First-principles data

Calculations on ilmenite-type MgGeO3 (R-3) (-1.5% uniaxial strain along [1-100], other dimensions held) with DFT (PBEsol) yield an electron effective mass of 0.34 m_0. Calculations on BaK2GeSSe3 (P1) with hybrid DFT (HSE06) yield a cell volume per atom of 31 Å³/atom. With hybrid DFT (HSE06), we obtain for BaSr2Ti3O9 (P4/mmm, no. 123) (-0.5% equibiaxial strain in (100)) a calculated band-gap energy of 3.2 eV. Calculations on LiTaPt2 (P4/mmm, no. 123) with DFT (PBEsol) yield a frequency of the lowest Γ-point optical mode (negative values denote imaginary frequencies) of 98.55 cm⁻¹.